First-principles data

According to LDA, tetragonal ZnCd2S2Se (#119) (+1% biaxial strain in the (001) plane) has a lowest optical phonon frequency at Γ (imaginary shown as negative) of 40.24 1/cm. At the r2SCAN level, BaSn5 (P6/mmm) shows a lowest optical phonon frequency at Γ (imaginary shown as negative) of 29.57 1/cm.